DFT results

Task: estimate the r2SCAN meta-GGA result for NaEuGdH₆ [P3].
Answer: electron band mass 0.92 m_0

Task: estimate the r2SCAN meta-GGA result for Li₄P₂S₆ [P3̄m1].
Answer: electron band mass 0.73 m_0

Q: What does r²SCAN+U give for CoTe₆O₁₃ [P1̄]?
A: The electron band mass is 4.70 m_0.

Q: What does r2SCAN meta-GGA give for HfTiPd₂Sn₂ [Pm]?
A: The electron band mass is 0.81 m_0.

Q: What does r²SCAN+rVV10 give for Sn₃PS₄Cl₃ [R3]?
A: The electron band mass is 0.85 m_0.

Task: estimate the r²SCAN+rVV10 result for SnSbBS₄ [P2₁].
Answer: electron band mass 0.58 m_0

Q: What does r²SCAN+rVV10 give for C₁₅H₁₅NO₃ [P2₁]?
A: The electron band mass is 15.00 m_0.

Q: What does r²SCAN+rVV10 give for C₆H₁₈Cl₂N₁₈O₄Zn [P3]?
A: The electron band mass is 7.20 m_0.

Q: What does r2SCAN meta-GGA give for Rb₃NaF₄ [I4/mmm]?
A: The electron band mass is 0.51 m_0.

Task: estimate the r²SCAN+rVV10 result for C₁₈H₁₄N₂O₄Zn [C2/c].
Answer: electron band mass 6.70 m_0

Task: estimate the r²SCAN+rVV10 result for C₁₀H₁₀N₁₂NiO₂ [P2₁/c].
Answer: electron band mass 3.40 m_0

Task: estimate the r²SCAN+U+rVV10 result for FrNiI₃ [P6₃/mmc].
Answer: electron band mass 4.50 m_0

Task: estimate the r²SCAN+U result for Ba2ScMoO6 [I4/mmm].
Answer: electron band mass 0.84 m_0

Task: estimate the r2SCAN meta-GGA result for BiGaV2O8 [P-3m1].
Answer: electron band mass 2.00 m_0

Task: estimate the r²SCAN+rVV10 result for trimeric TcOF₄.
Answer: electron band mass 49.00 m_0

Task: estimate the r²SCAN+rVV10 result for PdP₄F₁₂ [I4̄3m].
Answer: electron band mass 4.20 m_0

Task: estimate the r²SCAN+rVV10 result for Ba4BiPBr2 [P2/m].
Answer: electron band mass 0.46 m_0

Task: estimate the r2SCAN meta-GGA result for PdSiS [Pca2₁].
Answer: electron band mass 0.21 m_0

Q: What does r2SCAN meta-GGA give for MgBe₂TeO₆ [C2/c]?
A: The electron band mass is 0.53 m_0.

Task: estimate the r²SCAN+U+rVV10 result for RbLiFe₂Cl₈ [C2/m].
Answer: electron band mass 33.00 m_0

Q: What does r2SCAN meta-GGA give for LiBa₂AlO₄ [P2₁/m]?
A: The electron band mass is 0.95 m_0.

Task: estimate the r²SCAN+U result for MgMnVF6 [P42nm].
Answer: electron band mass 0.56 m_0

Task: estimate the r²SCAN+rVV10 result for AtCl₃ [Cmc2₁].
Answer: electron band mass 1.60 m_0

Task: estimate the r²SCAN+rVV10 result for C₂₆H₁₈Cl₆FeN₁₀S₂ [P1̄].
Answer: electron band mass 3.50 m_0

Task: estimate the r²SCAN+rVV10 result for K₂UGeS₄ [P2/m].
Answer: electron band mass 6.90 m_0

Task: estimate the r²SCAN+rVV10 result for FrK₂Cu₃As₂ [R3̄m].
Answer: electron band mass 0.35 m_0

Task: estimate the r²SCAN+rVV10 result for SrGe₂S₅ [Fd3̄m].
Answer: electron band mass 1.10 m_0

Q: What does r²SCAN+rVV10 give for C₁₀H₁₁Cl₄GaN₂ [Cmc2₁]?
A: The electron band mass is 36.00 m_0.

Task: estimate the r²SCAN+rVV10 result for Na₂TcBr₆ [P2₁/c].
Answer: electron band mass 3.80 m_0

Q: What does r²SCAN+rVV10 give for C₁₀H₁₃NO₄ [P1̄]?
A: The electron band mass is 5.30 m_0.

Q: What does r²SCAN+rVV10 give for Tl₅Te₂Cl [I4/mcm]?
A: The electron band mass is 0.27 m_0.

Task: estimate the r2SCAN meta-GGA result for RuP₃O₉ [P2₁/c].
Answer: electron band mass 10.00 m_0